Computed values

* Si(110) slab with H atoms on the remaining surface sites, band of the wag of SbH2 bonded to Si (mixed with the motion of the slab's own bonds; one mode per cell) at the reacting site after the step SbH3(g) → SbH2* + H* (at two bonded surface atoms (bare Si and bare Si)), 1.3 nm² supercell: rev-vdW-DF2 (remark: the product may have lower forms) harmonic frequency 508 1/cm
* β-Si3N4(0001) with 6.0 NH2/nm² and 6.0 NH/nm², band of the Si-C stretch of CH3 bonded to Si (mixed with the skeletal bend at Si bonded to C and three N; rock of CH3 bonded to Si; the lower in wavenumber of 2 such; one mode per cell) at the reacting site after the step N-H* + SiMe2(NMe2)2 → N-SiMe(NMe2)2* + CH4, 1.5 nm² supercell: rev-vdW-DF2 (remark: such values missed their lab check in r2SCAN+rVV10; the product may have lower forms) harmonic frequency 695 1/cm
* diamond(100)-(2×1), with one H on each dimer atom, band of the C-H stretch of CH bonded to three C (mixed with the motion of the slab's own bonds; 16 modes per cell), 1.0 nm² supercell: rev-vdW-DF2 intensity-weighted centroid of the harmonic frequencies 2936 1/cm
* alpha-quartz SiO2 (space group P3221), interstitial H, charge -1, C1 symmetry, local vibrational mode: the 3rd highest of 3, in a phonon gap: PBEsol at r2SCAN's lattice (remark: its lab check passed, but had no case like this) harmonic vibrational frequency 962 1/cm
* gaseous SbO(OH)⁺, doublet, cation of: hydroxooxoantimony: ωB97X-D3(BJ) harmonic vibrational frequency of mode 1 of 6 (ascending order) 196 1/cm, harmonic vibrational frequency of mode 2 of 6 (ascending order) 468 1/cm, harmonic vibrational frequency of mode 3 of 6 (ascending order) 679 1/cm, harmonic vibrational frequency of mode 4 of 6 (ascending order) 732 1/cm, harmonic vibrational frequency of mode 5 of 6 (ascending order) 811 1/cm, harmonic vibrational frequency of mode 6 of 6 (ascending order) 3781 1/cm
* hydroxylated α-Al2O3(0001), with 15.3 bridging OH per nm², band of the antisymmetric deformation of CH3 bonded to Si (6 modes per cell) at the reacting site after the step O-H* + SiMe3Cl → O-SiMe3* + HCl, 1.4 nm² cell: r2SCAN+rVV10 (remark: such values missed their lab check in r2SCAN+rVV10; the product may have lower forms) intensity-weighted centroid of the harmonic frequencies 1470 1/cm, harmonic band position after H → D exchange 1061 1/cm
* AlN(10-10) with 1 ML NH2 atop surface Al and 1 ML H atop surface N (one per site), band of the scissor of NH2 bonded to Al (mixed with the scissor of NH2 bonded to Al and Mo; 5 modes per cell) at the reacting site after the step N-H* + MoO2Cl2 → N-MoO2Cl* + HCl, 0.9 nm² supercell: r2SCAN+rVV10 (remark: the product may have lower forms) intensity-weighted centroid of the harmonic frequencies 1569 1/cm, harmonic band position after H → D exchange 1157 1/cm
* monoclinic HfO2 (space group P21/c), Sn_Hf-C_O associate, charge +4, at a 3-fold site of O, C1 symmetry, local vibrational mode: the highest of 3, mainly a stretch of O-C: RPBE at r2SCAN's lattice (remark: its lab check passed, but had no case like this) harmonic vibrational frequency 1480 1/cm
* gaseous Nb(O)H2⁻, triplet, anion of: dihydridooxoniobium: ωB97X-D3(BJ) harmonic vibrational frequency of mode 1 of 6 (ascending order) 308 1/cm, harmonic vibrational frequency of mode 2 of 6 (ascending order) 448 1/cm, harmonic vibrational frequency of mode 3 of 6 (ascending order) 582 1/cm, harmonic vibrational frequency of mode 4 of 6 (ascending order) 971 1/cm, harmonic vibrational frequency of mode 5 of 6 (ascending order) 1427 1/cm, harmonic vibrational frequency of mode 6 of 6 (ascending order) 1467 1/cm
* gaseous OsS2⁻, doublet, anion of: osmium disulfide: ωB97X-D3(BJ) harmonic vibrational frequency of mode 1 of 3 (ascending order) 78 1/cm, harmonic vibrational frequency of mode 2 of 3 (ascending order) 528 1/cm, harmonic vibrational frequency of mode 3 of 3 (ascending order) 540 1/cm
* gaseous AlClI⁻, singlet, anion of: chloroiodoaluminium: ωB97X-D3(BJ) harmonic vibrational frequency of mode 1 of 3 (ascending order) 103 1/cm, harmonic vibrational frequency of mode 2 of 3 (ascending order) 247 1/cm, harmonic vibrational frequency of mode 3 of 3 (ascending order) 375 1/cm
* gaseous SnH2I⁻, singlet, anion of: dihydridoiodotin: ωB97X-D3(BJ) harmonic vibrational frequency of mode 1 of 6 (ascending order) 158 1/cm, harmonic vibrational frequency of mode 2 of 6 (ascending order) 497 1/cm, harmonic vibrational frequency of mode 3 of 6 (ascending order) 530 1/cm, harmonic vibrational frequency of mode 4 of 6 (ascending order) 784 1/cm, harmonic vibrational frequency of mode 5 of 6 (ascending order) 1646 1/cm, harmonic vibrational frequency of mode 6 of 6 (ascending order) 1649 1/cm
* GaN, H_i center, charge +1, C3v symmetry, local vibrational mode: the 2nd highest of 2, mostly of atoms other than the defect's H, 2-fold degenerate, in a phonon gap: HSE06 at r2SCAN's lattice (remark: its lab check passed, but had no case like this) harmonic vibrational frequency 500 1/cm
* 4H-SiC (space group P63mc), Si_i center, 4H polytype, charge 0, Cs symmetry, local vibrational mode: the 3rd highest of 4 found about its light atoms, mostly of atoms other than the defect's Si, in a phonon gap: r2SCAN (remark: its lab check passed, but had no case like this; further local modes may be missing) harmonic vibrational frequency 690 1/cm, ω_harm (defect ²⁸Si → ³⁰Si) 688 1/cm
* InGaZnO4 (space group P2/m), vacancy of Zn next to interstitial H, Ga and Zn ordered in rows, charge -1, Cs symmetry, local vibrational mode: the 3rd highest of 3, a bend or wag of H across its bond to O: HSE06 at r2SCAN's lattice harmonic vibrational frequency 791 1/cm
* clean Si0.25Ge0.75(001)-2×1, band of the Si-Si stretch of SiH3 bonded to Si (mixed with the motion of the slab's own bonds; one mode per cell) at the reacting site after the step SiH4(g) → SiH3* + H* (at the two atoms of one dimer (bare Si and bare Si)), 2.5 nm² supercell: PBEsol (remark: the product may have lower forms) harmonic frequency 451 1/cm